formula & symmetry & system & functional & remark & result \\
\hline
Rh(EtCp)(cod) adsorbed on Rh(211) & - & cod: 1,5-cyclooctadiene & detailed balance with unit sticking on optB88-vdW//rev-vdW-DF2 & the same calculation in rev-vdW-DF2 missed its lab check on binding energies; some starts fell apart, so it may be short-lived & lg(k$_{des}$/s⁻¹) at T = 200 °C -15.6; lg(k$_{des}$/s⁻¹) at T = 300 °C -9.6; lg(k$_{des}$/s⁻¹) at T = 400 °C -5.4 \\
gas-phase reaction In(OiPr)3 → InH(OiPr)2 + Me2CO & - & - & transition-state theory on ωB97M-V//PBE0-D3(BJ) & not checked against measurements & log10(k∞/s⁻¹) at 200 °C 0.6; log10(k∞/s⁻¹) at 300 °C 3.0; log10(k∞/s⁻¹) at 400 °C 4.8 \\
amorphous In-Ga oxide (In:Ga = 1:1) & - & Ga atom (bonded to 4 O; 3.17 Å from the defect) at interstitial H (charge -1; as H on metal; nearest metals In at 1.8 Å, Ga at 2.3 Å, Ga at 2.9 Å, In at 3.0 Å and Ga at 3.2 Å) & LAK on r²SCAN geometries & such values missed their lab check; a learned potential made the glass; usually not the lowest form at this charge & ⁷¹Ga C_Q -8.6 MHz \\
Nb(110) whose terrace holds 3.3 Br atoms per nm² & - & etch step *NbBr + *Br → NbBr2(g) (the Nb is an adatom, and takes Br from the terrace), 1.23 nm² cell & r²SCAN+rVV10 & not checked against measurements; the open-shell product is less sure & effective activation energy E$_{a}$,eff (largest uphill climb from any state to a later one, desorption included) 5.52 eV \\
2H-tungsten(IV) selenide & - & Cu at the W position & DD-RSH-CAM & this method missed its lab check & maximum stable charge state 0.00 e; lowest thermodynamically stable charge state -2 e \\
WOCl4 & I4 & - & r²SCAN+rVV10//rev-vdW-DF2 & not checked against measurements; has imaginary modes & E$_{f}$ (from solid W and O₂ gas and Cl₂ gas) -1.44 eV/atom \\
exchange reaction MoOF$_{4}$(g) + AlH(CH$_{3}$)$_{2}$(g) → MoH(O)F$_{3}$(g) + Al(CH$_{3}$)$_{2}$F(g) & - & - & PW6B95-D3(BJ)//ωB97X-D3(BJ) & not checked against measurements & Δ$_{r}$H(298 K) -85.0 kJ mol⁻¹ \\
one CO2 molecule on free-standing monolayer h-BN with a triangular nine-atom hole (six B and three N) whose 9 rim atoms each carry one H & - & in its physisorption well & HSE06-D3(BJ) on r²SCAN+rVV10 geometries & - & calculated E$_{LUMO}$ − E$_{HOMO}$ at Γ (96 sheet atoms per periodic cell) 5.22 eV \\
reaction Al(CH3CH(CH2)CH3)2* → Al(CH3CH(CH2)CH3)* + CH3CH(CH2)CH3* on Al-terminated Al3Ta(110) & - & - & RPBE//rev-vdW-DF2 & this method puts whole depositions too far uphill & ΔE of reaction with adsorbates at infinite separation -0.09 eV \\
reaction MoCp2Cl2* + Si(CH3)3* → MoCp2Cl* + SiCl(CH3)3* on Mo(110) & - & - & r²SCAN+rVV10//rev-vdW-DF2 & this method puts whole depositions too far uphill & ΔE of reaction with adsorbates at infinite separation -1.65 eV \\
wurtzite Al$_{0.75}$Sc$_{0.25}$N containing 16.7 at.% lanthanum relative to total cations & - & (0001) film at -2% biaxial strain, one quasi-random Al28Sc12La8N48 cell, lowest unconstrained path found for polarization reversal in 48 formula units & r²SCAN+rVV10 & not checked against measurements; the path passes a structure below both polar states & transition-state energy for polarization switching, relative to the initial polar state 25.1 meV per formula unit \\
diamond cubic Si & Fd-3m & N on Si's site next to a vacancy of Si, in the lowest form on its migration path & HSE06 & the same calculation in r2SCAN missed its lab check & minimum principal component of the elastic dipole tensor for q = 0 (positive = expansive) -38.0 eV; middle principal value of the elastic dipole tensor P$_{ij}$ at q = 0 (positive = expands the crystal) -21.3 eV; largest eigenvalue of the defect force-dipole tensor at charge 0 (positive when the defect expands the lattice) -3.2 eV \\
substitutional indium on an tungsten site in a-W$_{2}$N & - & mean over sites & PBEsol on r²SCAN geometries & not checked against measurements; a learned potential made the glass; some hops differ from the host atom's; sites were chosen for an easy hop of the host's atom & impurity–vacancy binding energy with a neighboring V_W (positive values mean attraction) 0.52 eV \\
rearranged model of OH-containing a-SiO$_{2}$ with HF adsorbed at an areal density of 4.1 nm⁻² & - & 1.45 nm² cell & r²SCAN+rVV10 & a rebuilt layer, which a real surface needn't reach; from a provisional projection; one patch of a glass that a learned potential made & back-bond strength as mean ICOHP before modification, O–Si bonds that stay intact at surface O bonding to 1 added H -8.81 eV; mean ICOHP per intact O–Si back bond in the modified surface, surface O carrying 1 added H -9.22 eV \\
bare Cu(111) & - & Ga atom (bonded to Cl, and to 3 Cu of the surface) of intact adsorbed GaCl, coverage 1.14 per nm² & RPBE ΔSCF on r²SCAN+rVV10 geometries & not checked against measurements & Ga 2p3/2 core-electron binding energy shift (ΔCEBE) relative to Ga bound to Cl in an isolated GaCl molecule once the adsorbate-free substrate's work function is added -3.72 eV \\
gaseous Ga(GeH3)Cl2⁻ & - & doublet, anion of: dichloro(germyl)gallium & ωB97X-D3(BJ) & - & charge on the Ga atom from Hirshfeld population analysis (HPA) 0.06 e; Hirshfeld charge on the germyl ligand -0.29 e; charge on each chlorine atom by Hirshfeld partitioning -0.39 e; Hirshfeld spin population on the Ga atom 0.65; Hirshfeld spin population on the germyl ligand 0.19; integrated spin density on each Cl atom (Hirshfeld partitioning) 0.08 \\
H-terminated GaN(000-1) & - & reaction H* + H* → H2(g) (recombinative desorption) at two neighbouring top atoms (N-H and N-H), H on three top atoms in four, 1.05 nm² cell & transition-state theory on HSE06-D3(BJ)//r²SCAN+rVV10 & r2SCAN+rVV10 missed its lab check on barriers; a lower path may exist; a spin crossing wasn't calculated; an unconfirmed saddle & decadic logarithm of the kinetic constant for passing over the barrier, k in s⁻¹, at 700 °C -13.7; decadic logarithm of the kinetic constant for passing over the barrier, k in s⁻¹, at 900 °C -8.8; decadic logarithm of the kinetic constant for passing over the barrier, k in s⁻¹, at 1100 °C -5.3 \\
gas-phase dissociation Ga(allyl)⁻ (rearranged) → Ga + allyl⁻ & - & - & ωB97M-V//ωB97X-D3(BJ) & not checked against measurements; more diffuse functions might bind the anion more; the ion is at best metastable & energy change on dissociation at 0 K 1.70 eV \\
zinc-blende boron monophosphide & F-43m, #216 & Ge at the B position, charge +1, no free-carrier scattering, 1e20 defects/cm³ & r²SCAN + T-matrix and Boltzmann transport & this method missed its lab check on dopants that give free carriers & κ$_{lat}$(200 K) 268 W/(m·K); κ$_{lat}$(400 K) 129 W/(m·K); κ$_{lat}$(600 K) 91.0 W/(m·K) \\
bare a-InGaZnO$_{4}$ & - & reacted SiHCl3 (split into Cl2HSi (on O and Zn) and Cl (on Ga)), coverage 0.86 per nm² & r²SCAN on r²SCAN+rVV10 geometries & one small patch, and a learned potential made the glass; other products may be lower & E$_{vac}$(with adsorbate) − E$_{vac}$(without adsorbate) -0.17 eV \\
amorphous multicomponent oxide with In, Ga and Zn cations in a mole ratio of 1:3:2 & - & O atom (neighbours Ga at 1.87 Å (which has 5 O), Ga at 1.90 Å (4 O), Zn at 1.98 Å (4 O); 3.96 Å from the defect) at an O vacancy (charge +2; the missing O was bonded to 1 In, 1 Ga and 1 Zn; nearest metals In at 2.2 Å, Ga at 2.5 Å, Zn at 2.7 Å, Zn at 3.0 Å and Ga at 3.8 Å), 1 eV broadening, energy scale calibrated to ZnO's measured peak & LAK with a full core hole on r²SCAN geometries & such values missed their lab check; a learned potential made the glass; includes a lasting rearrangement of the glass & photon energy at which the O K-edge absorption cross section first reaches 0.25 Mb 532.28 eV; spectral centroid E$_{c}$ of the oxygen K-edge absorption in the range 528 to 548 eV 538.80 eV; O K-edge NEXAFS peak position (1st of 2) 534.4 eV; hν at the 2nd of 2 O K-edge absorption maxima 541.7 eV \\
amorphous In-Ga-O with In:Ga = 3:1 & - & In atom (bonded to 5 O; 3.42 Å from the defect) at an O vacancy (charge +2; the missing O was bonded to 3 In and 1 Ga; nearest metals Ga at 1.9 Å, In at 2.3 Å, In at 2.5 Å, In at 2.5 Å and In at 3.4 Å) & r2SCAN & such values missed their lab check, which had only other elements; a learned potential made the glass; includes a lasting rearrangement of the glass & ¹¹⁵In NQCC (C_Q) -192 MHz; EFG tensor asymmetry 0.86 \\
Ru(10-10) with adsorbed AlCl3 and no other surface species or termination layer & - & molecular adsorbate, areal density 1.09 nm⁻² & r²SCAN+rVV10 & - & closest bonding distance of adsorbate Al to surface Ru 2.42 Å; closest bonding distance of adsorbate Cl to surface Ru 2.52 Å; largest change in Al–Cl bond distance upon adsorption 0.191 Å \\
one added water molecule (whole or as two hydroxyls) in amorphous In-Ga oxide (In:Ga = 1:2) & - & at a site beside a void where it rests at charge 0 as two hydroxyls, with O bonded to Ga at 1.85 Å, Ga at 2.02 Å, and O bonded to Ga at 1.84 Å, Ga at 1.87 Å, Fermi level at the conduction band minimum, against water vapour & HISS & a learned potential made the glass; not checked against measurements, and a related check on crystals missed; without dispersion; one site in one model & energy of formation for charge state 0 -1.81 eV \\